DFT results

Formula	Space group	System	Method	Remark	Result
amorphous indium gallium zinc oxide with an atomic ratio of In:Ga:Zn = 2:2:1	-	O atom (bonded to 2 In and 1 Zn; 1.62 Å from the defect) at interstitial H (charge -1; as a hydroxyl; nearest metals Ga at 2.3 Å, In at 2.5 Å, In at 2.7 Å, In at 2.9 Å and Zn at 3.2 Å)	HSE06 on r2SCAN geometries	such values missed their lab check; a learned potential made the glass; metals trap two of the electrons, and in HSE06 such forms are almost never as stable as charge +1	¹⁷O C_Q 4.27 MHz
the Σ3 (55-1)/(117)[1-10] asymmetric tilt grain boundary in CsCl-type RhAl	-	-	RPBE	not checked against measurements	ideal work of separation 2.82 J/m2
YF₃(010) facet	-	reaction Y(CH3)* + F* + Al(CH3)3(g) → Y(CH3)2* + AlF(CH3)2(g) at a top Y atom (originally bonded to 8 F), 1.66 nm² cell	r2SCAN+rVV10	not checked against measurements	energy of reaction for ligand uptake 0.85 eV
isomerization of the cyclic adsorbate cyclo[CCCHCHCHCH]* to ring-opened CCHCHCHCHC* on Ru(101̄5)	-	-	harmonic transition-state theory on rev-vdW-DF2	this method missed its lab check on barriers	log10(kf/s⁻¹) at 200 °C 7.7; log10(kf/s⁻¹) at 300 °C 8.7; log10(kf/s⁻¹) at 400 °C 9.5; 300 °C reverse rate constant, log10(k/s⁻¹) 2.1
tetragonal polymorph of Hf₀.₅Zr₀.₅O₂ (P42/nmc) with 12.5% of its cation sites taken by Al and 6.25% by W	-	stress-free, one quasi-random Hf13Zr13Al4W2O64 cell	r2SCAN	not checked against measurements; the tetragonal cell is distorted, and is tetragonal only on average	min(apc, bpc, cpc) 5.034 Å; pseudocubic lattice parameter bpc, with apc ≤ bpc ≤ cpc 5.049 Å; largest of the three pseudocubic cell lengths 5.242 Å
wurtzite GaN with 45.8% Sc on the cation sublattice	-	stress-free, one quasi-random Ga26Sc22N48 cell, single domain	r2SCAN+rVV10	not checked against measurements	e33 2.24 C/m2; e31 -0.59 C/m2; e15 -0.22 C/m2; e31,f -2.20 C/m2
SrPt2Cd4	P42/mnm	r2SCAN structure	HSE06 + Boltzmann transport with a constant mean free path	not checked against measurements	orbital MR (B ⊥ I, Bλ = 100 T nm, three-axis average) 4.5 %; orbital MR (B ⊥ I, Bλ = 1000 T nm, three-axis average) 77 %; ordinary (orbital) longitudinal magnetoresistance averaged over three axes at a field–mean-free-path product of 100 T nm 1.7 %; ordinary (orbital) longitudinal magnetoresistance averaged over three axes at a field–mean-free-path product of 1000 T nm 25 %
amorphous InGaZnO4	-	Ga atom (bonded to 5 O; to 4 O without the defect; 3.79 Å from the defect) at an O vacancy (charge +2; the missing O was bonded to 1 Ga and 2 Zn; nearest metals Zn at 2.0 Å, Zn at 2.0 Å, Ga at 2.6 Å, Ga at 2.9 Å and In at 3.7 Å)	r2SCAN	such values missed their lab check; a learned potential made the glass; includes a lasting rearrangement of the glass; the sign means little, as η is near 1	⁷¹Ga quadrupole coupling C_Q (eQV_zz/h) 22.0 MHz; ηQ 0.97